We ran r²SCAN on Zr3NiPt2Zn3 (P-62m) and found that its Ni NQCC (absolute value) is 4.35 MHz, its highest NQR transition frequency for Ni is 2.18 MHz, its V_zz at the Zn nucleus is 0.58 ×10²¹ V/m², its zinc electric field gradient (EFG) asymmetry parameter is 0.76, its Zn NQCC (absolute value) is 1.70 MHz and its highest NQR transition frequency for Zn is 0.467 MHz.
When KBiP4O12 (P21) is calculated with r²SCAN, the Bi NQCC (absolute value) is 48.6 MHz and the highest NQR transition frequency for Bi is 7.86 MHz.
We ran r²SCAN on Mg2TaAlB8 (P6/mmm, no. 191) and found that its Ta NQCC (absolute value) is 743 MHz, its highest NQR transition frequency for Ta is 159 MHz, its V_zz at the Al nucleus is 0.12 ×10²¹ V/m², its aluminum electric field gradient (EFG) asymmetry parameter is 0.00, its Al NQCC (absolute value) is 0.442 MHz and its highest NQR transition frequency for Al is 0.133 MHz.
When BaZn2Sn2 (I4/mmm, no. 139) is calculated with r²SCAN, the Zn NQCC (absolute value) is 12.0 MHz, the highest NQR transition frequency for Zn is 3.61 MHz, the V_zz at the Sn nucleus is -20.5 ×10²¹ V/m² and the tin electric field gradient (EFG) asymmetry parameter is 0.00.